Simulation summary

| compound | space group | case | method | formation energy [eV] |
|---|---|---|---|---|
| zinc-blende aluminum phosphide | F4̄3m | neutral aluminum vacancy, supercell size: 32 atoms, chemical potential limit: P-rich | MACE-MPA-0 (machine-learned potential) | 2.17 |